Compound & Space group & System & Method & Remark & Result & experimental value \\
\hline
Ba2 Bi1 O6 Sc1 & No. 225 & - & DD-r2SCANH & - & calculated smallest direct gap 4.288 eV & - \\
Al1 La1 O1 Si1 & No. 186 & - & r2SCAN0 & - & calculated smallest direct gap 2.350 eV & - \\
ordered In0.6Al0.4P0.8As0.2 & No. 160 & - & r2SCAN & doubtful & mean electron effective mass 0.12 electron masses & - \\
AlB2-type manganese diboride & - & - & r2SCAN & not the ground state & net magnetic moment 0.98 μB per atom & saturation moment per atom 0.0833 μB (AlB2 type, bulk magnetic measurements) \\
Cs2KVBr6 & Fm-3m & spins alternating (001) planes & HSE06 & - & calculated band gap 2.69 eV & - \\
MoFeCo4Al2 & R-3m & - & MACE-MPA-0 (machine-learned potential) & - & elastic constant C44 56.08 GPa; Poisson's ratio (Hill average) 0.377; longitudinal speed of sound in a polycrystal 6.406 km/s; transverse speed of sound in a polycrystal 2.846 km/s; elastic Debye temperature 416.8 K & - \\
Fe3 Rh1 Ta4 & No. 123 & shear strain of +1.5% between the [100] and [001] directions & HSE06 & - & net magnetic moment 0.66 μB per atom & - \\
As3 Ga5 N1 P1 & No. 8 & - & r2SCAN & doubtful: the gap is so narrow that the bands may be inverted & mean electron effective mass 0.05 electron masses & - \\
C11H20N2S3 & No. 1 & - & SevenNet-0+D3(BJ) (machine-learned potential) & - & volume 9.1 Å³ per atom & - \\
HfRhSn & Pnma & - & PBEsol & without LO-TO splitting & highest zone-center phonon frequency 222 cm⁻¹ & - \\
ordered MnGa0.2Al0.8 & No. 123 & - & LDA & - & density of states within about 0.2 eV of the Fermi level 1.164 states/eV per atom; spin polarisation near the Fermi level -65.44 %; largest spin moment on one atom 2.006 μB & - \\
TiW2Mo4Al & R3m & - & MS-PBEl & - & density of states within about 0.4 eV of the Fermi level 0.822 states/eV per atom & - \\